Calculated properties

vdW-DF-C09 predicts that Ir3WO8 (Immm) has a near-Fermi-level density of states (DOS, window half-width ≈ 0.4 eV) of 0.442 states/eV per atom.
PBEsol+DMFT gives CoGa2Al6 (Immm) a largest long-lived d-shell local moment in the paramagnetic state of 0.047 μ_B, a largest instantaneous d-shell moment m_inst of 1.292 μ_B and a quasiparticle mass enhancement 1/Z of 1.050.
optB86b-vdW gives neutral Pd_Pt in MgZrPtPd (F-43m) (32-atom cell) a near-Fermi-level density of states (DOS, window half-width ≈ 0.4 eV) of 0.619 states/eV per atom.
rVV10 gives Te_Se (site 1 of 2) in 4Hb-tantalum diselenide (P6_3/mmc) (1 in 24) a near-Fermi-level density of states (DOS, window half-width ≈ 0.4 eV) of 0.576 states/eV per atom.
HSEsol predicts that the (10-11) surface of Mo6Ni7 (R-3m) (4.0 Å film) has a near-Fermi-level density of states (DOS, window half-width ≈ 0.2 eV) of 0.652 states/eV per atom.
r2SCAN meta-GGA predicts that the (110) facet of MnFe2Co (Pmm2) (5.7 Å film) has an E_surf of 2.42 J/m2.
TM predicts that an ultrathin sheet of ordered W0.5Mo0.5S0.5Se1.5 (P2_1/m) (1 layer) (remark: doubtful) has an ionization potential (IP) of 5.54 eV.
PBEsol+D3 gives the (100) facet of MgGa2GeN4 (I-42m) (6.9 Å film) (remark: doubtful: it includes the strain energy of another functional's geometry) an E_surf of 3.48 J/m2.
r2SCAN meta-GGA predicts that the (110) facet of Al2AsBi (I-42d) (8.5 Å film) has a calculated minimum vertical band gap of 1.443 eV.
optB88-vdW predicts that the (001) facet of NaLiZnSe2 (C2/m) (7.9 Å film) has an ionization potential (IP) of 4.65 eV.
HSE06 hybrid DFT predicts that the (11-20) facet of MgZrO3 (magnesium zirconate) (R-3) (5.3 Å film) has an ionization potential (IP) of 7.78 eV.
rSCAN predicts that the (110) facet of SrCaSi (F-43m) (12.9 Å film) has an electron affinity of 2.83 eV.
r2SCAN meta-GGA predicts that the (001) facet of Ba2TaN3 (C2/c) (13.2 Å film) has an electron affinity of 1.40 eV.
HSE06 hybrid DFT gives Sc3Pt2Ag3 (P-62m) a bulk modulus of 100 GPa.
DFT-LDA gives Ti7PtAg4 (C2/m) (remark: doubtful) a magnetic moment per atom of 0.21 μ_B/atom.
HSE06 hybrid DFT predicts that a neutral Zn vacancy in TaPd6Zn (P4/mmm) (32-atom cell, from the pure elements) (remark: doubtful: it includes the strain energy of another functional's geometry) has an E_form of 3.03 eV.
DFT (PBEsol) predicts that La_Ca in SrCaPI (R3m) (1 in 7) (remark: doubtful) has a net spin magnetisation per cell of 0.162 μ_B and a largest single-site spin moment (m_max) of 0.014 μ_B.
DFT (PBEsol) predicts that Ca3Pt2In3 (P-62m) (remark: without LO-TO splitting) has a maximum zone-center phonon frequency (no LO-TO splitting) of 219 cm⁻¹.
r²SCAN+rVV10 gives the (010) facet of Zr2IrP (P2_1/m) (3.8 Å film) a calculated energy gap of 0.00 eV.
HSE06 hybrid DFT gives Ti_Ta (site 1 of 2) in Ta2NbVO10 (Amm2) (1 in 4) a calculated widest gap in the density of states around E_F of 2.636 eV, a calculated occupied-unoccupied gap of 0.000 eV, a net spin magnetisation per cell of 1 μ_B and a largest single-site spin moment (m_max) of 0.156 μ_B.
r2SCAN meta-GGA predicts that chalcopyrite cadmium silicon arsenide has a conduction-band effective mass of 0.08 m₀.
r2SCAN meta-GGA predicts that Zn substituting for Fe (site 2 of 2) in Fe4Pt5Ni (P4/mmm) (12.5% Zn) has a near-Fermi-level density of states (DOS, window half-width ≈ 0.4 eV) of 0.706 states/eV per atom, a spin polarisation of the electronic states near the Fermi level of -58.66 %, a net spin magnetisation per cell of 27.87 μ_B and a largest single-site spin moment (m_max) of 3.324 μ_B.
rMS-RPBEl gives the (100) facet of AuAl (P4/nmm) (10.6 Å film) a near-Fermi-level density of states (DOS, window half-width ≈ 0.2 eV) of 0.309 states/eV per atom.
HSE06 hybrid DFT gives AgHg2AlTe4 (I-42m) a length of lattice vector a of 6.472 Å, a c-axis lattice parameter of 12.62 Å, a mass density of 6.576 g/cc, an average nearest-neighbor distance ⟨d_NN⟩ of 2.708 Å and a mean nearest-neighbour (NN) distance of mercury for a coordination number of 4 of 2.839 Å.